Simulation summary

Formula & System & Theory & Remark & log10 of the equilibrium site occupancy (fraction of sites) by the intact molecule at 250 °C, neglecting reactions \\
\hline
methylated amorphous SiO$_{2}$ as a model for SiOCH, with 2.8 Si–CH$_{3}$ nm⁻² and 1.4 OH nm⁻² & RuO4 adsorbed on a full inhibitor layer of butanoic acid (bound by nPrCOOH + OH* → C4H7O2* + H2O; 0.7 per nm²), at a gas pressure of 10 Pa, in a 1.45 nm² simulation cell & transition-state theory on rev-vdW-DF2//r2SCAN+rVV10 & not checked against measurements; one patch of a glass that a learned potential made; the slab may have a lower form; with estimated vibrations & -9.6 \\